Computed values

aqueous redox couple [VOCl2(OH)(H2O)]⁻/[VCl2(OH)2(H2O)2]⁻, written as [VOCl2(OH)(H2O)]⁻ + H2O + H⁺ + e⁻ ⇌ [VCl2(OH)2(H2O)2]⁻ by ωB97M-V/SMD//B3LYP-D4 with 12 explicit outer waters (remark: the method's mean absolute error on like measurements is 0.19 V) → standard reduction potential vs. SHE 0.67 V
additional rhodium atom in the amorphous Ta2O5 matrix, charge state 0, averaged over the lowest-energy site in each cell by DD-PBE0 on r2SCAN geometries (remark: not checked against measurements; a learned potential made the glass) → solution energy relative to an isolated Rh atom -2.29 eV
monoclinic HfO2 (P21/c), La on Hf's site next to Sc on Hf's site, charge -1, spin 1/2, about C1 symmetry, nucleus: O with 3 Hf at 2.04 to 2.13 Å, 4.88 Å from the atom with the most spin by r2SCAN on HSE06 geometries (remark: this charge is never the stable one) → CQ(¹⁷O) 0.53 MHz, net unpaired spin inside the atomic Voronoi polyhedron 0.020 electrons
SiH3SiHSiH3 on Si-terminated tetragonal MoSi2(112) in the presence of preadsorbed chlorine (8.1 × 10¹⁴ atoms/cm²), lateral cell area: 1.24 nm² by rev-vdW-DF2 (remark: the surface itself rearranges; the layer rearranges into a higher form than its reference, and a lower one may exist; the layer has a lower arrangement that the search missed; may include a further rebuilding of the surface) → sum of net atomic Bader charges over the adsorbate 0.22 e, work function change upon adsorption, ΔΦ -0.07 eV, highest adsorbate normal-mode frequency (harmonic approximation) 2215 1/cm
Nb on Mo's site beside O on Se's site in free-standing monolayer 2H-MoSe2 by HSE06 (remark: such values missed their lab check) → E(0/-1) - E_VBM 0.66 eV, E_CBM - E(0/-1) 1.32 eV, (0/-1) transition level referenced to vacuum -5.06 eV
low-cristobalite SiO2(101) carrying 4.9 single (Q³) SiOH groups per 100 Å², reaction O-InMe(dmp)* + H2O → O-In(OH)(dmp)* + CH4 (co-reactant's ligand exchange; following O-H* + InMe2(dmp) → O-InMe(dmp)* + CH4; the grafted In is bonded to one O of the surface; dmp = 3-dimethylaminopropyl), lateral cell size 1.63 nm² by r2SCAN+rVV10 (remark: this method missed its lab check on barriers) → ΔE‡ relative to the adsorbed reactants 1.25 eV, TS energy relative to isolated reactants 0.50 eV, backward activation energy from the adsorbed product complex 1.42 eV
Sr-substituted polar orthorhombic Hf0.75Zr0.25O2 with Sr on 6.25% of cation sites and 3.12% of the O sites vacant to compensate it, fully relaxed, single Hf23Zr7Sr2O62 SQS by HSE06 on r2SCAN+rVV10 geometries (remark: not checked against measurements) → calculated bandgap (counting any defect levels) 5.09 eV
Si(100)-(2×1), with one H on each dimer atom, reaction Si-H* + Zr(NEtMe)4 → Si-Zr(NEtMe)3* + HNEtMe (ligand exchange on a hydrogen-ended surface), 1.18 nm² cell by rev-vdW-DF2//r2SCAN+rVV10 (remark: not checked against measurements; the saddle covers only part of the step) → largest energy rise from any state to any later state along the reaction coordinate, including product desorption 0.54 eV
the gas-phase dissociation SeMe(NEt2)⁺ → Se(NEt2)⁺ + CH3 by ωB97M-V//ωB97X-D3(BJ) (remark: not checked against measurements; the ion is at best metastable) → dissociation energy D_0 2.57 eV
HfO2 in the centrosymmetric orthorhombic Pbcn structure with yttrium substituting for 3.12% of the cations and hydrogen for 1.56% of the anions, fully relaxed, single Hf31YO63H SQS by r2SCAN+rVV10 (remark: not checked against measurements) → energy above the polar orthorhombic phase (Pca2_1) 75.2 meV per formula unit
aqueous cleavage of the Si-N bond of the silicon-rich nitride cluster model Si(SiH3)2(NH2)-NHSiH3 by OH⁻, plus 3 explicit H2O, etchant conc. 1 M, proceeding associatively by ωB97M-V/SMD//B3LYP-D4 (remark: this method missed its lab check) → Eel(INT3, adduct) − Eel(separated reactants) -74.8 kJ mol⁻¹, relative electronic energy of the H-transfer transition state TS4 (separated reactants as zero) -46.2 kJ mol⁻¹, ΔEel for separated reactants → Int4 (adduct) -52.0 kJ mol⁻¹, electronic energy of the fifth transition state relative to the separated reactants (2 Si-N bonds break and H transfer) -44.3 kJ/mol, ΔE_elec of the product complex vs. separated reactants -87.0 kJ mol⁻¹
exchange reaction NiCl2(g) + SiH2Cl2(g) → NiHCl(g) + SiHCl3(g) by ωB97X-D3(BJ) → S(TS) − S(reactants) at 298 K and 1 bar, triplet path, step 2 of 2, reactants at infinite separation -153.9 J/(mol K), zero-point part of the transition-state enthalpy, triplet route, step 2 of 2, relative to infinitely separated reactants -0.2 kJ mol⁻¹
monoclinic Ga2O3, Li substitutional on Ga paired with a F substitutional on O, charge -1, on the O site with 3 Ga at 1.84 to 1.94 Å and the Ga site with 4 O at 1.84 to 1.87 Å, atom: O with 2 Ga at 1.78 to 1.84 Å and 1 Li at 1.84 Å, 1.8 Å from the defect by PBEsol ΔSCF on r2SCAN geometries (remark: such values missed their lab check) → O 1s XPS chemical shift vs. the equivalent site in the defect-free crystal -1.62 eV, ΔEB(O 1s) relative to the perfect-crystal O site average -1.51 eV
AuAl2 (Fm-3m), Cu substitutional on Al by r²SCAN (remark: not checked against measurements) → solution energy of Cu relative to bulk Cu and bulk Al 1.10 eV
adsorbate-free Ru(0001), band of the symmetric Ru-N stretch of NH bonded to three Ru (one mode per cell) at the reacting site after the step NH2* → NH* + H* (earlier: NH2 is adsorbed alone), A_cell = 1.0 nm² by GGA-PBEsol (remark: the product may have lower forms) → bond length averaged over the stretching bonds 1.997 angstrom
H3PO4 + Ge(GeH3)3(OGeH3) → P(O)(OH)2(OGe(GeH3)3) + GeH3(OH) in water, undissociated solutes at 1 mol L⁻¹ in pure water, no explicit solvent molecules by ωB97M-V/SMD//B3LYP-D4 (remark: checked against only a few measurements) → G(products) − G(reactants) at 25 °C -22.3 kJ mol⁻¹, electronic reaction energy ΔE -27.6 kJ mol⁻¹